Calculations on adsorbed atomic S on a-HfO₂ with OH coverage of 6.7 nm⁻² (areal coverage of 0.84 per square nanometer) with r2SCAN on r2SCAN+rVV10 geometries (remark: one small patch, and a learned potential made the glass; a bond of the surface opens) yield a shift of the vacuum level by the adsorbate (relative to the adsorbate-free surface) of 0.07 eV.
With r2SCAN on r2SCAN+rVV10 geometries, we obtain for the adsorbed product of the step O-GaEt2* + O3 → O-GaEt(CH2CH2-OOOH)* (earlier: GaEt3 binds at O-H and loses Et as C2H6) on hydroxylated α-cristobalite SiO₂(101) (single silanols, 4.9 OH/nm²) (areal coverage of 0.61 per square nanometer) (remark: the product may have lower forms) a shift of the vacuum level by the adsorbate (relative to the adsorbate-free surface) of 0.07 eV.